First-principles data

a-InGaZnO4, O atom (bonded to 2 Ga and 1 Zn; 3.03 Å from the defect) at an O vacancy (charge 0; the missing O was bonded to 1 Ga and 2 Zn; nearest metals Zn at 1.6 Å, Ga at 1.7 Å, Zn at 1.8 Å, Zn at 2.7 Å and Zn at 3.3 Å) by LAK on r2SCAN geometries (remark: such values missed their lab check; a learned potential made the glass) => nuclear quadrupole coupling constant C_Q of ¹⁷O 4.46 MHz